Simulation summary

r²SCAN+rVV10 gives SiTe4Y5 (I4/m, #87) a calculated density of 5.78 g/cc, an energy above the convex hull of competing phases of 17 meV/atom, a cohesive energy of the solid of 5.16 eV per atom and a DOS at E_F of 0.48 per eV per atom.

r2SCAN gives Ca2P3Pd6 (P-62m, #189) a calculated density of 7.12 g/cc, an energy above the convex hull of competing phases of 14 meV/atom, a cohesive energy of the solid of 4.40 eV per atom and a DOS at E_F of 0.24 per eV per atom.

When Li2O (Fm-3m) is measured, the density is 2.01 g/cm³ (fluorite, X-ray) and the cohesive energy is 279.5 kcal/mol (atomization energy per formula unit). r²SCAN+rVV10 gives Li2O (lithium oxide) (Fm-3m, #225) a calculated density of 2.09 g/cc, an energy above the convex hull of competing phases of -735 meV/atom and a cohesive energy of the solid of 4.04 eV per atom.

r2SCAN gives CaMg4Ga2 (P42/mnm) a calculated density of 2.92 g/cc, an energy above the convex hull of competing phases of 16 meV/atom, a cohesive energy of the solid of 2.33 eV per atom and a DOS at E_F of 0.44 per eV per atom.

As measured, PdTe2 (P-3m1) has a density of 8.3 g/cm³ (Cd(OH)2 (C6) type, single crystal, X-ray density). rev-vdW-DF2 gives 1T-palladium ditelluride a calculated density of 8.10 g/cc, an energy above the convex hull of competing phases of -48 meV/atom and a DOS at E_F of 0.50 per eV per atom.

r²SCAN+rVV10 gives Ag3In2(PO4)3 (C2/c) a calculated density of 5.74 g/cc, an energy above the convex hull of competing phases of -5 meV/atom and a cohesive energy of the solid of 4.87 eV per atom.

r²SCAN+rVV10 predicts that Al3Fe8 (R-3m, #166) has a calculated density of 6.62 g/cc, an energy above the convex hull of competing phases of 25 meV/atom, a cohesive energy of the solid of 4.77 eV per atom and a DOS at E_F of 0.71 per eV per atom.

r2SCAN predicts that AlSe3Y4 (I4/mmm, #139) has a calculated density of 5.17 g/cc, an energy above the convex hull of competing phases of 10 meV/atom and a DOS at E_F of 0.25 per eV per atom.

r2SCAN predicts that Ca3Mg4Ga4 (Immm) has a calculated density of 3.19 g/cc, an energy above the convex hull of competing phases of 16 meV/atom, a cohesive energy of the solid of 2.59 eV per atom and a DOS at E_F of 0.55 per eV per atom.

r2SCAN gives AgGaTeSe (I212121) a calculated density of 5.76 g/cc, an energy above the convex hull of competing phases of 13 meV/atom and a cohesive energy of the solid of 3.05 eV per atom.

r²SCAN+rVV10 gives CaB2C6 (Fmm2) a calculated density of 2.18 g/cc, an energy above the convex hull of competing phases of 47 meV/atom and a cohesive energy of the solid of 6.99 eV per atom.

r2SCAN predicts that Mo3RbTe3 (P63/m, #176) has a calculated density of 6.26 g/cc, an energy above the convex hull of competing phases of -77 meV/atom and a cohesive energy of the solid of 4.10 eV per atom.